Ca2Fe22O33 (space group P1); r2SCAN+U shifted to the HSE06 gap; calculated offset of the absorption onset above the band gap: 0.37 eV; optical absorption edge at 10 μm⁻¹ (direct transitions only): 2.95 eV; α_dir(589 nm): 1.4 per μm; ideal solar cell efficiency for a 0.5 μm thick absorber with direct absorption only: 20.8 %